Relaxed structures from a DFT study of these cases:
- Ni in place of one Sc atom in the top plane of the Sc-terminated ScSi(010) surface; axes c < a < b
- Ni in place of one Sc atom 2.6 Å below the Sc-terminated ScSi(010) surface; axes c < a < b
- Ni in place of one Sc atom 4.8 Å below the Sc-terminated ScSi(010) surface; axes c < a < b

They can include metastable forms, forms that only their symmetry keeps from distorting, and reference structures, such as a clean host or a free molecule. Many lattices were held, and may come from another functional. Learned potentials proposed many of the starting structures, and made any amorphous part.

A slab (1 Ni, 23 Sc and 24 Si atoms), relaxed in rev-vdW-DF2 with the first 16 atoms held:
48
Lattice="7.9506 0 0 -3.9753 7.3165 0 0 0 26.1" pbc="T T F"
Sc 1.988 2.744 5.5
Sc 5.963 2.744 5.5
Sc -1.988 6.402 5.5
Sc 1.988 6.402 5.5
Si 0 0.915 6.062
Si 3.975 0.915 6.062
Si 0 4.573 6.062
Si 3.975 4.573 6.062
Si 0 2.744 7.682
Si 3.975 2.744 7.682
Si 0 6.402 7.682
Si 3.975 6.402 7.682
Sc 1.988 0.915 8.244
Sc 5.963 0.915 8.244
Sc -1.988 4.573 8.244
Sc 1.988 4.573 8.244
Sc -0.002 2.745 10.431
Sc 3.974 2.745 10.431
Sc -0.001 6.4 10.431
Sc 3.973 6.4 10.431
Si 1.986 0.914 10.99
Si 5.961 0.915 11.006
Si -1.99 4.568 10.997
Si 1.986 4.577 10.997
Si 1.985 2.746 12.592
Si 5.961 2.747 12.623
Si -1.99 6.399 12.593
Si 1.986 6.399 12.623
Sc 0 0.915 13.176
Sc 3.971 0.915 13.177
Sc -0.002 4.573 13.19
Sc 3.973 4.573 13.19
Sc 1.985 2.792 15.33
Sc -1.99 6.358 15.331
Sc 5.96 2.726 15.393
Sc 1.985 6.424 15.393
Si 0.032 0.916 15.916
Si 3.938 0.917 15.917
Si -0.003 4.575 15.972
Si 3.972 4.575 15.972
Ni 1.983 0.918 17.352
Si 0.087 2.702 17.613
Si 3.882 2.703 17.613
Si -0.093 6.447 17.613
Si 4.062 6.447 17.613
Sc 5.96 0.917 17.995
Sc -1.99 4.506 18.041
Sc 1.985 4.643 18.041

A slab (1 Ni, 23 Sc and 24 Si atoms), relaxed in rev-vdW-DF2 with the first 16 atoms held:
48
Lattice="7.9506 0 0 -3.9753 7.3165 0 0 0 26.1" pbc="T T F"
Sc 1.988 2.744 5.5
Sc 5.963 2.744 5.5
Sc -1.988 6.402 5.5
Sc 1.988 6.402 5.5
Si 0 0.915 6.062
Si 3.975 0.915 6.062
Si 0 4.573 6.062
Si 3.975 4.573 6.062
Si 0 2.744 7.682
Si 3.975 2.744 7.682
Si 0 6.402 7.682
Si 3.975 6.402 7.682
Sc 1.988 0.915 8.244
Sc 5.963 0.915 8.244
Sc -1.988 4.573 8.244
Sc 1.988 4.573 8.244
Sc -0.003 2.74 10.437
Sc 3.973 2.74 10.437
Sc 0.002 6.393 10.426
Sc 3.968 6.394 10.426
Si 1.985 0.911 10.994
Si 5.96 0.916 10.986
Si -1.99 4.564 10.987
Si 1.985 4.565 11.011
Si 1.985 2.724 12.635
Si 5.96 2.753 12.603
Si -1.991 6.385 12.581
Si 1.985 6.4 12.601
Sc 0 0.915 13.158
Sc 3.97 0.914 13.157
Sc 0.016 4.571 13.185
Sc 3.953 4.571 13.185
Ni 1.982 2.098 14.926
Sc 5.959 2.903 15.338
Sc -1.991 6.489 15.322
Sc 1.983 6.611 15.341
Si 0.041 1.126 15.871
Si 3.925 1.127 15.869
Si 0.044 4.705 15.931
Si 3.924 4.707 15.931
Si -0.025 6.595 17.532
Si 3.992 6.594 17.533
Si -0.012 2.925 17.609
Si 3.979 2.925 17.608
Sc 1.983 1.142 17.879
Sc 1.983 4.73 17.872
Sc 5.959 1.108 17.963
Sc -1.992 4.748 17.992

A slab (1 Ni, 23 Sc and 24 Si atoms), relaxed in rev-vdW-DF2 with the first 16 atoms held:
48
Lattice="7.9506 0 0 -3.9753 7.3165 0 0 0 26.1" pbc="T T F"
Sc 1.988 2.744 5.5
Sc 5.963 2.744 5.5
Sc -1.988 6.402 5.5
Sc 1.988 6.402 5.5
Si 0 0.915 6.062
Si 3.975 0.915 6.062
Si 0 4.573 6.062
Si 3.975 4.573 6.062
Si 0 2.744 7.682
Si 3.975 2.744 7.682
Si 0 6.402 7.682
Si 3.975 6.402 7.682
Sc 1.988 0.915 8.244
Sc 5.963 0.915 8.244
Sc -1.988 4.573 8.244
Sc 1.988 4.573 8.244
Sc -0.007 2.743 10.435
Sc 3.971 2.743 10.429
Sc -0.004 6.399 10.428
Sc 3.971 6.404 10.427
Si 1.985 0.926 11.016
Si 5.959 0.915 10.981
Si -1.992 4.571 10.981
Si 1.985 4.56 11.015
Si 5.959 2.743 12.581
Si -1.993 6.401 12.595
Si 1.982 6.401 12.595
Si 1.997 2.743 12.677
Sc -0.009 0.926 13.184
Sc 3.966 0.914 13.156
Sc -0.008 4.56 13.184
Sc 3.966 4.572 13.156
Ni 2.705 2.743 14.966
Sc 5.851 2.744 15.326
Sc -2.073 6.366 15.336
Sc 1.903 6.439 15.336
Si 3.874 0.917 15.876
Si -0.048 0.97 15.923
Si -0.048 4.52 15.924
Si 3.874 4.57 15.875
Si 3.866 2.744 17.525
Si -0.124 2.745 17.595
Si -0.126 6.39 17.568
Si 3.849 6.415 17.565
Sc 1.89 0.958 17.867
Sc 1.891 4.53 17.867
Sc 5.827 0.926 17.981
Sc -2.124 4.562 17.981

A slab (1 Ni, 23 Sc and 24 Si atoms), relaxed in rev-vdW-DF2 with the first 16 atoms held:
48
Lattice="7.9506 0 0 -3.9753 7.3165 0 0 0 26.1" pbc="T T F"
Sc 1.988 2.744 5.5
Sc 5.963 2.744 5.5
Sc -1.988 6.402 5.5
Sc 1.988 6.402 5.5
Si 0 0.915 6.062
Si 3.975 0.915 6.062
Si 0 4.573 6.062
Si 3.975 4.573 6.062
Si 0 2.744 7.682
Si 3.975 2.744 7.682
Si 0 6.402 7.682
Si 3.975 6.402 7.682
Sc 1.988 0.915 8.244
Sc 5.963 0.915 8.244
Sc -1.988 4.573 8.244
Sc 1.988 4.573 8.244
Sc -0.003 2.766 10.445
Sc 3.973 2.757 10.428
Sc 3.973 6.379 10.419
Sc -0.003 6.392 10.455
Si 1.965 0.922 11.005
Si 5.98 0.921 11.005
Si -1.987 4.569 10.968
Si 1.982 4.569 10.968
Si 1.918 2.769 12.606
Si 6.024 2.767 12.606
Si -1.922 6.363 12.562
Si 1.915 6.362 12.562
Sc 3.972 4.555 13.148
Sc -0.004 0.822 13.162
Sc 3.971 0.961 13.151
Ni -0.006 3.841 13.515
Sc 1.976 2.602 15.327
Sc 5.963 2.602 15.327
Sc -1.97 6.26 15.302
Sc 1.96 6.26 15.302
Si -0.006 4.415 15.814
Si -0.006 0.754 15.897
Si 3.97 0.771 15.878
Si 3.969 4.437 15.877
Si -0.006 2.604 17.533
Si -0.006 6.25 17.524
Si 3.97 2.601 17.567
Si 3.97 6.254 17.554
Sc -1.979 4.429 17.914
Sc 1.968 4.429 17.914
Sc 1.991 0.763 17.952
Sc 5.948 0.763 17.952

A slab (1 Ni, 23 Sc and 24 Si atoms), relaxed in rev-vdW-DF2 with the first 16 atoms held:
48
Lattice="7.9506 0 0 -3.9753 7.3165 0 0 0 26.1" pbc="T T F"
Sc 1.988 2.744 5.5
Sc 5.963 2.744 5.5
Sc -1.988 6.402 5.5
Sc 1.988 6.402 5.5
Si 0 0.915 6.062
Si 3.975 0.915 6.062
Si 0 4.573 6.062
Si 3.975 4.573 6.062
Si 0 2.744 7.682
Si 3.975 2.744 7.682
Si 0 6.402 7.682
Si 3.975 6.402 7.682
Sc 1.988 0.915 8.244
Sc 5.963 0.915 8.244
Sc -1.988 4.573 8.244
Sc 1.988 4.573 8.244
Sc 3.971 2.76 10.422
Sc 3.971 6.384 10.422
Sc 0.016 2.767 10.452
Sc 0.017 6.377 10.452
Si 1.988 0.904 10.994
Si 5.962 0.923 10.995
Si -1.981 4.572 10.957
Si 1.994 4.572 10.995
Si 1.997 2.747 12.597
Si 6.063 2.792 12.564
Si -1.888 6.352 12.564
Si 1.997 6.396 12.598
Sc 3.987 4.572 13.15
Sc 0.038 0.865 13.154
Sc 4.014 0.962 13.154
Ni 0.722 4.571 13.407
Sc 2.082 2.744 15.319
Sc 6.068 2.747 15.301
Sc -1.882 6.398 15.301
Sc 2.082 6.401 15.319
Si 0.129 4.572 15.752
Si 0.103 0.911 15.879
Si 4.078 0.918 15.88
Si 4.08 4.573 15.889
Si 0.108 2.759 17.503
Si 0.108 6.386 17.503
Si 4.079 2.745 17.564
Si 4.079 6.401 17.563
Sc 2.092 0.91 17.941
Sc 6.067 0.918 17.941
Sc -1.864 4.573 17.895
Sc 2.069 4.572 17.917
